Computed values

LaF3 (Pmmn, #59) by r2SCAN meta-GGA → net spin moment 0.00 μB per atom
Bi2SnTe5 (R-3m, #166) by r2SCAN+rVV10 → net spin moment 0.00 μB per atom
LiSi2O3N (Pc, #7) by r2SCAN meta-GGA → net spin moment 0.00 μB per atom
Y4GaN5 (Cmcm, #63) by r2SCAN meta-GGA → net spin moment 0.00 μB per atom
ZnSnSe2 (Pmn21) by r2SCAN+rVV10 → net spin moment 0.00 μB per atom
Bi2SiTe5 (C2/m, #12) by r2SCAN+rVV10 → net spin moment 0.00 μB per atom
ordered TiGe0.25Si1.75 (I212121, #24) by r2SCAN meta-GGA → net spin moment 0.00 μB per atom
CuMgNiCoSe4 (P3m1, #156) by r2SCAN+rVV10 → net spin moment 0.00 μB per atom
NbVS4 (Pmma, #51) by r2SCAN+rVV10 → net spin moment 0.00 μB per atom
Ga4Ge3 (C2/c, #15) by r2SCAN meta-GGA → net spin moment 0.00 μB per atom
Nb3O (R-3c, #167) by r2SCAN meta-GGA → net spin moment 0.00 μB per atom
Li3Fe4As3P (P4mm, #99) by r2SCAN meta-GGA → net spin moment 0.00 μB per atom